{"compound": "hexagonal Ni3N(0001)/cubic CsPbCl3(100)", "method": "r²SCAN+rVV10", "minimum interfacial distance [Å]": 2.24, "interface dipole [eV]": 1.02}